orthorhombic AsCrPd (Pnma, No. 62)
functional: MACE-MPA-0 (machine-learned potential)
lowest optical phonon at the zone centre (negative if imaginary): 37.25 cm⁻¹

orthorhombic AgGaSr2 (Amm2, No. 38)
functional: MACE-MPA-0 (machine-learned potential)
remark: doubtful: it relaxed to a cell whose proportions differ from the given one's by over 8%
lowest optical phonon at the zone centre (negative if imaginary): 73.91 cm⁻¹

trigonal Cu3NiSi2Sr2 (P3m1, No. 156)
functional: PBEsol
lowest optical phonon at the zone centre (negative if imaginary): 50.52 cm⁻¹

orthorhombic AlCoTi (Cmcm, No. 63)
functional: SevenNet-0 (machine-learned potential)
lowest optical phonon at the zone centre (negative if imaginary): 124.3 cm⁻¹

trigonal C2HfNTi2 (P3m1, No. 156)
functional: PBEsol
lowest optical phonon at the zone centre (negative if imaginary): 143.7 cm⁻¹

monoclinic AuBa8In2 (C2/m, No. 12)
functional: PET-MAD-S 1.6 (machine-learned potential)
lowest optical phonon at the zone centre (negative if imaginary): 25.70 cm⁻¹

orthorhombic CdMgTe3Zn (Imm2, No. 44)
functional: PET-OMat-S (machine-learned potential)
lowest optical phonon at the zone centre (negative if imaginary): 38.39 cm⁻¹

tetragonal Mo5TaW4 (P4/mmm, No. 123)
functional: PBEsol
lowest optical phonon at the zone centre (negative if imaginary): 58.26 cm⁻¹